Simulation summary

Within DD-PBE0+SOC, carbon diselenide in P4<sub>2</sub>/mnm is found to have a theoretical VBM–CBM gap of 3.6 eV.

V2Cu5Ni in P-4m2 was studied in DFT (LDA), where its theoretical VBM–CBM gap equals 0.0 eV.

Within DFT-HSE06, Ta<sub>3</sub>MoN<sub>2</sub> in P3m1 (under biaxial strain of +1.5% in the (0001) plane) is found to have a theoretical VBM–CBM gap of 0.0 eV.

Within DFT-r2SCAN, wolframite indium tantalate (strained +0.75% in shear between [100] and [010]) is found to have a theoretical VBM–CBM gap of 4.2 eV.

Within HSEsol, WRu<sub>6</sub>Ti<sub>5</sub> in Cmmm is found to have a theoretical VBM–CBM gap of 0.0 eV.

Within r2SCAN0, MgZn<sub>7</sub>Te<sub>8</sub> in I-42m is found to have a theoretical VBM–CBM gap of 3.2 eV.

silica in P2<sub>1</sub>/c (under biaxial strain of -1% in the (001) plane) was studied in PBEsol0, where its theoretical VBM–CBM gap equals 8.3 eV. When unstrained SiO2 (amorphous) is measured, the band gap is 8.8 eV (photoconductivity threshold taken as the gap).

Ti<sub>5</sub>Ta in P-62m (+2.4% strain applied along the [0001] axis) was studied in DFT-PBEsol, where its theoretical VBM–CBM gap equals 0.0 eV.

Sr<sub>8</sub>SnPbO<sub>12</sub> in R-3 was studied in DFT-HSE06, where its theoretical VBM–CBM gap equals 3.8 eV.

AgZn<sub>2</sub>GaO<sub>4</sub> in Ama2 was studied in vdW-DF-cx (remark: doubtful: the gap is so narrow that the bands may be crossed or inverted), where its theoretical VBM–CBM gap equals 0.0 eV.

Within rVV10, Ca2MnO3Br in P4/nmm (remark: not the ground state) is found to have a theoretical VBM–CBM gap of 0.0 eV.

Within HSE06+D3, germanium tetrafluoride in C2/c is found to have a theoretical VBM–CBM gap of 8.3 eV.

CsErO<sub>2</sub> in R-3m was studied in DFT-HSE06, where its theoretical VBM–CBM gap equals 3.8 eV.

CoRu in P-3m1 was studied in DFT-HSE06, where its theoretical VBM–CBM gap equals 0.0 eV.

Lu3NiAl3Ge2 in P-62m (on the lattice of Y3NiAl3Ge2) was studied in PBEsol+DMFT, where its theoretical VBM–CBM gap equals 0.0 eV.

SnGe<sub>3</sub>Si<sub>6</sub> in Imm2 (strained +1.5% in shear between [001] and [010]) was studied in DFT-HSE06, where its theoretical VBM–CBM gap equals 0.7 eV.

Pt<sub>2</sub>SnSi<sub>2</sub> in P6<sub>3</sub>/mmc was studied in HSE03+SOC, where its theoretical VBM–CBM gap equals 0.0 eV.

Sc<sub>5</sub>SiSeS<sub>3</sub> in Cm (under biaxial strain of -2.4% in the (010) plane) was studied in DFT-PBEsol, where its theoretical VBM–CBM gap equals 0.0 eV.

VPd<sub>7</sub> in I4/mmm ((110) in-plane biaxial strain of +3%, no out-of-plane cell relaxation) was studied in DFT-PBEsol, where its theoretical VBM–CBM gap equals 0.0 eV.

SnSiO<sub>4</sub> in P312 (P312 ordering, 12% unlike pairs) was studied in RS-DDH, where its theoretical VBM–CBM gap equals 5.9 eV.

YKCs2Br6 in Fm-3m (+3.6% biaxial strain in the (001) plane, other dimensions held) was studied in DFT-HSE06, where its theoretical VBM–CBM gap equals 5.3 eV.

Within DFT-HSE06, HfSn<sub>7</sub>B<sub>4</sub>N<sub>4</sub> in Cm is found to have a theoretical VBM–CBM gap of 0.0 eV.

Within DFT-PBEsol, In<sub>2</sub>Al<sub>5</sub>As<sub>6</sub>Sb in R3m (+1.5% [1-100] uniaxial strain, lateral dimensions fixed) is found to have a theoretical VBM–CBM gap of 0.0 eV.

Within BEEF-vdW, Sc<sub>4</sub>P<sub>2</sub>Se<sub>3</sub> in C2/m is found to have a theoretical VBM–CBM gap of 0.6 eV.

YNi<sub>2</sub>O<sub>6</sub> in P-31m was studied in WC, where its theoretical VBM–CBM gap equals 0.0 eV.

La2Zr2O7 in Fd-3m (-2% biaxial strain in the (001) plane) was studied in DFT-HSE06, where its theoretical VBM–CBM gap equals 5.6 eV.

Within HSEsol, Tl<sub>2</sub>PdF<sub>3</sub>I in Amm2 is found to have a theoretical VBM–CBM gap of 1.9 eV.

Within DFT-HSE06, silicon ditelluride in I4/mcm (at 4.5 GPa) is found to have a theoretical VBM–CBM gap of 0.0 eV.

Within DD-PBE0, C<sub>2</sub>H<sub>2</sub>N<sub>6</sub>O<sub>4</sub> in P2<sub>1</sub>/c (at 6 GPa) is found to have a theoretical VBM–CBM gap of 6.0 eV.

YTi<sub>2</sub>As<sub>3</sub> in I4/mmm was studied in DFT-r2SCAN, where its theoretical VBM–CBM gap equals 0.0 eV.

Within DFT-PBEsol, Ti<sub>2</sub>HfTaC<sub>2</sub>N<sub>2</sub> in C2/m is found to have a theoretical VBM–CBM gap of 0.0 eV.

Within DFT-HSE06, Al5NAs2Sb2 in R3m (on the lattice of Ga5NAs2Sb2) is found to have a theoretical VBM–CBM gap of 0.0 eV.